DFT results

r²SCAN run on Ga₂Mn₃Tb₃Si [P6̄2m, hexagonal] finished: resistivity times mean free path along worst axis = 108 ×10⁻¹⁶ Ω m²
r2SCAN+rVV10 run on Tl₄Hg₃S₂ [C2/m, monoclinic] finished: resistivity times mean free path along worst axis = 119 ×10⁻¹⁶ Ω m²
r2SCAN+rVV10 run on Ni₃Ta₄Te₁₆ [C2/m, monoclinic] finished: resistivity times mean free path along worst axis = 507 ×10⁻¹⁶ Ω m²
r²SCAN run on Ga₂Ca₃Si₂ [Immm, orthorhombic] finished: resistivity times mean free path along worst axis = 184 ×10⁻¹⁶ Ω m²
r²SCAN run on Zn₅Ba₃ [P6₃/mmc, hexagonal] finished: resistivity times mean free path along worst axis = 57.4 ×10⁻¹⁶ Ω m²
r²SCAN run on In₄AgMg₂Ca [R3̄m, rhombohedral] finished: resistivity times mean free path along worst axis = 16.3 ×10⁻¹⁶ Ω m²
r²SCAN run on PdNi [R3̄m, rhombohedral] finished: resistivity times mean free path along worst axis = 13.1 ×10⁻¹⁶ Ω m², spin polarisation of current = 26 %
r²SCAN run on Al₁₁CoLa [C2/m, monoclinic] finished: resistivity times mean free path along worst axis = 18.2 ×10⁻¹⁶ Ω m²
r²SCAN run on In₅Ag₄La₂ [Immm, orthorhombic] finished: resistivity times mean free path along worst axis = 33.2 ×10⁻¹⁶ Ω m²
r²SCAN run on Sc6FeGa2 [P-62m] finished: resistivity times mean free path along worst axis = 72.7 ×10⁻¹⁶ Ω m², spin polarisation of current = -13 %
r²SCAN run on AlFeTi [Cmcm, orthorhombic] finished: resistivity times mean free path along worst axis = 17.2 ×10⁻¹⁶ Ω m², spin polarisation of current = 52 %
r²SCAN run on AuZr₃P [Cmcm, orthorhombic] finished: resistivity times mean free path along worst axis = 25.5 ×10⁻¹⁶ Ω m²
r²SCAN run on Ca3AgAl3Sn2 [P-62m] finished: resistivity times mean free path along worst axis = 37.2 ×10⁻¹⁶ Ω m²
r²SCAN run on Sn₃InSr₄ [Pmm2, orthorhombic] finished: resistivity times mean free path along worst axis = 466 ×10⁻¹⁶ Ω m²
r²SCAN run on Sc₄Ge₂C [I4/mmm, tetragonal] finished: resistivity times mean free path along worst axis = 136 ×10⁻¹⁶ Ω m²
r²SCAN run on Sc3AlN [Cmmm] finished: resistivity times mean free path along worst axis = 51.8 ×10⁻¹⁶ Ω m²